DFT results

Cu_Si in ringwoodite (magnesium orthosilicate) (1 out of 8) was studied in r2SCAN+D4, where its total spin magnetic moment of the cell equals 3 μ_B and its largest local magnetic moment (spin contribution) equals 1.121 μ_B.
Cl_F (site 3 of 4) in F₄NaV [P2₁/c] (1 out of 32) was studied in GGA-PBEsol, where its total spin magnetic moment of the cell equals 16 μ_B and its largest local magnetic moment (spin contribution) equals 1.610 μ_B.
A neutral Ga vacancy in In3GaSe4 [R3m] (32-atom cell) was studied in rVV10 (remark: doubtful), where its total spin magnetic moment of the cell equals 0.965 μ_B.
Ra_Cs in cesium tetrafluoroborate [Pnma] (1 out of 4) was studied in r2SCAN+rVV10 (remark: doubtful), where its total spin magnetic moment of the cell equals 0.500 μ_B and its largest local magnetic moment (spin contribution) equals 0.054 μ_B.
Within TASK, In_Sr in cubic strontium titanate (1 out of 8) is found to have a total spin magnetic moment of the cell of 1 μ_B and a largest local magnetic moment (spin contribution) of 0.511 μ_B.
Within DFT-LDA, S_As (next to 1 Al and 3 Ga) in Al₅As₃GaSb₃ [P3m1] (1 out of 12) (remark: doubtful: the moment doesn't fit the electron count, so bands are partly filled on this k-mesh) is found to have a total spin magnetic moment of the cell of 0.543 μ_B and a largest local magnetic moment (spin contribution) of 0.093 μ_B.
Neutral Y_Ni (next to 12 Ni, 1 Si and 1 Y) in Ni₁₁SiY [C2/m] (26 atoms/cell) was studied in r2SCAN meta-GGA (remark: doubtful), where its total spin magnetic moment of the cell equals 5.515 μ_B.
Within GGA-PBEsol, Ir_Ta in orthorhombic lanthanum tantalate (1 out of 4) is found to have a total spin magnetic moment of the cell of 2 μ_B.
Within r2SCAN+D3(BJ), neutral Ru_Al (site 2 of 2) in AlBa₂O₆Ru [R-3m] (40 atoms/cell) (remark: not the ground state) is found to have a total spin magnetic moment of the cell of 11 μ_B and a largest local magnetic moment (spin contribution) of 1.681 μ_B.
Within r2SCAN+rVV10, Se substituting for As in CrAs2 [Pnn2] (1 in 24) (remark: doubtful) is found to have a total spin magnetic moment of the cell of 0.041 μ_B and a largest local magnetic moment (spin contribution) of 2.777 μ_B.
Ag_Mg (site 2 of 2) in ordered Mg₀.₄Zn₀.₆S₀.₂Se₀.₈ [R3m] (1 out of 8) was studied in GGA-PBEsol (remark: doubtful: the moment doesn't fit the electron count, so bands are partly filled on this k-mesh), where its total spin magnetic moment of the cell equals 0.556 μ_B and its largest local magnetic moment (spin contribution) equals 0.096 μ_B.
Hg_Li (7-fold site) in CeLi₃Sb₂ [P-3m1] (1 out of 27) was studied in HSE06 hybrid DFT (remark: doubtful: the run may have ended in a false, metastable or unconverged electronic or spin state), where its total spin magnetic moment of the cell equals 8 μ_B and its largest local magnetic moment (spin contribution) equals 1.029 μ_B.